First-principles data

1. Ba-Pd-Au-Sn compound Ba2Pd3AuSn4 [P-4m2]: r²SCAN ΔEf -0.72 eV/atom
2. Y8Ge3Te4S [R-3m]: r2SCAN+rVV10 DOS(EF) (with SOC) 0.27 per eV per atom
3. Ga(NH3)2Cl3 [C2/m]: r2SCAN+rVV10 H 1s orbital occupancy per atom 0.4, occupied H 1s band center relative to the valence band maximum -6.63 eV, Cl 3p orbital occupancy per atom 5.5, occupied Cl 3p band center relative to the valence band maximum -1.22 eV
4. actinium plutonium nitride (AcPuN3) [C2/m]: r²SCAN electron effective mass at 4° from the c axis 2.6 m_e, electron effective mass along [010] 5.4 m_e, me* (4° from a*) 5.5 m_e
5. AcVAsO6 [P312]: r2SCAN+U shifted to the HSE06 gap static index of refraction (electronic only) 1.99, high-frequency dielectric constant 3.96, n at 589 nm 2.03, zero-frequency electronic birefringence Δn(0) 0.055, refractive-index anisotropy at 589 nm 0.067, reciprocal dispersive power 29
6. USeBr [P-1]: HSE theoretical Eg 1.73 eV
7. NbP3O9 [Cc]: r²SCAN NN P–O separation 1.48 angstrom, NN Nb–O separation 2.11 angstrom
8. Hf3Zr4Co2 [C2/m]: r²SCAN color coordinate L* 79, color coordinate a* -1, CIELAB b* 3, CIELAB chroma C* 4
9. Zr-Mn-Ni compound Zr5Mn4Ni [P4/mmm]: r²SCAN mean atoms-in-molecules (AIM) basin volume for Zr 17.3 Å^3, mean atoms-in-molecules (AIM) basin volume for Mn 19.7 Å^3, mean atoms-in-molecules (AIM) basin volume for Ni 18.2 Å^3
10. SbP4O12 [P21]: r²SCAN electron effective mass along [010] 2.9 m_e, me* (19° from a*) 4.9 m_e, electron effective mass at 19° from the c axis 18 m_e
11. C9H10CuN6O [P-1]: r2SCAN+rVV10 spin splitting between the valence band edges 0.21 eV, onset of opposite-spin states above the bottom of the conduction band 0.29 eV
12. Sc-Ir-Pt-Al compound Sc2IrPtAl4 [Amm2]: r²SCAN optical absorption per unit volume of a small spherical particle in water between 400 and 700 nm 18 μm²/μm³, optical absorption per unit volume of a small spherical particle in water between 700 and 1350 nm 5.3 μm²/μm³
13. rubidium cadmium iron chloride (Rb3Cd2FeCl9) [C2/m]: r2SCAN+U+rVV10 mean atoms-in-molecules (AIM) basin volume for Rb 28.5 Å^3, mean atoms-in-molecules (AIM) basin volume for Cd 15.1 Å^3, mean atoms-in-molecules (AIM) basin volume for Fe 10.7 Å^3, mean atoms-in-molecules (AIM) basin volume for Cl 30.2 Å^3
14. hafnium nickel ruthenium antimonide (Hf2NiRuSb2) [I-42d]: r²SCAN NN Ni–Sb separation 2.66 angstrom, NN Hf–Ni separation 2.67 angstrom, NN Hf–Ru separation 2.68 angstrom
15. calcium gallium aluminum silicide (Ca3GaAlSi2) [Imm2]: r²SCAN Vzz(Ga) -3.52 ×10²¹ V/m², asymmetry parameter of the electric field gradient at Ga 0.78, Ga quadrupolar coupling constant CQ (absolute value) 14.6 MHz, position of the highest-frequency peak in the gallium NQR spectrum 7.99 MHz, Vzz(Al) 1.48 ×10²¹ V/m², asymmetry parameter of the electric field gradient at Al 0.57
16. CsRbSb2Se4 [C2]: r2SCAN+rVV10 hole effective mass at 19 degrees from the crystallographic c direction 2.0 m_e, hole effective mass along b 4.0 m_e, valence-band hole effective mass at an angle of 19° to the reciprocal axis a* 6.2 m_e
17. BaRh3As2 [C2/m]: r²SCAN absorptive part of the interband relative permittivity at 0.5 eV 65, absorptive part of the interband relative permittivity at 0.75 eV 47, absorptive part of the interband relative permittivity at 1 eV 32, absorptive part of the interband relative permittivity at 1.25 eV 26, absorptive part of the interband relative permittivity at 1.5 eV 23, absorptive part of the interband relative permittivity at 2 eV 16
18. sodium scandium neptunium sulfide (Na4Sc3NpS8) [R-3m]: r2SCAN shifted to the HSE06 gap theoretical absorption onset relative to the band gap 0.02 eV, optical absorption edge at 10 μm⁻¹ (direct transitions only) 2.15 eV, optical absorption coefficient for vertical transitions at a wavelength of 589 nm 7.9 per μm, ideal solar cell efficiency for a 0.5 μm thick absorber with direct absorption only 31.7 %
19. Mg2IrB6 [Pbam]: r²SCAN color coordinate L* 71, color coordinate a* -3, CIELAB b* 3, CIELAB chroma C* 4
20. KCuPO4·H2O [P21/c]: r2SCAN+U ΔEf -1.80 eV/atom
21. zirconium cobalt phosphide (ZrCo4P2) [P42/mnm]: r²SCAN G 109 GPa, modulus of elasticity in tension 277 GPa, transverse contraction ratio 0.27, ρ 7.70 g/cm3, bulk modulus (K) 202 GPa, universal anisotropy 0.29
22. radium yttrium niobium oxide (Ra2YNbO6) [Fm-3m]: r²SCAN average electron effective mass 0.76 m_e
23. calcium niobium fluoride (CaNb2F12) [C2]: r2SCAN with spin–orbit coupling SOC-induced valence-band spin splitting 5 meV, spin-orbit-induced spin splitting in the conduction band 0.00 meV
24. huntite-type gadolinium aluminium borate: r²SCAN G 89.6 GPa, modulus of elasticity in tension 234 GPa, transverse contraction ratio 0.31, ρ 4.33 g/cm3, bulk modulus (K) 194 GPa, universal anisotropy 0.75